Simulation summary

[HSE06 hybrid DFT] diamond (carbon), substitutional Mo atom (Mo_C), charge +1, spin 1/2, about C2v symmetry, nucleus: Mo with 12 C at 1.85 to 2.57 Å, part of the defect and with the most spin (remark: not checked against measurements): quadrupole coupling eQVzz/h of ⁹⁵Mo = -5.34 MHz, field-gradient asymmetry η = 0.69
[DD-PBE0 on HSE06 geometries] bixbyite In2O3 (Ia-3), Ga on In's site next to Mo on In's site, charge +2, spin 1/2, on the In site with 6 O at a mean 2.19 Å and the In site with 6 O at a mean 2.19 Å, about C1 symmetry, nucleus: Mo with 6 O at 1.82 to 2.21 Å, part of the defect and with the most spin (remark: not checked against measurements): quadrupole coupling eQVzz/h of ⁹⁵Mo = -2.74 MHz
[HSE06 hybrid DFT] wurtzite aluminium nitride (#186), Mo incorporated on the Al sublattice (Mo_Al), charge +1, spin 1, about C3v symmetry, nucleus: Mo with 4 N at 1.96 to 2.06 Å, part of the defect and with the most spin (remark: not checked against measurements): quadrupole coupling eQVzz/h of ⁹⁵Mo = 0.03 MHz